formula  space group  case  theory  remark  result
B2C2Mg  Pbcn  (100) face  r2SCAN+rVV10  may be polar  surface energy γ 1.85 J/m^2
Fe3NS2  Imm2  -  DFT-r2SCAN  -  largest site-resolved magnetic moment 3.05 μ_B; net magnetization 0.00 T; magnetic energy difference ΔE = E_other − E_FM (lowest-energy other order) -369 meV per magnetic atom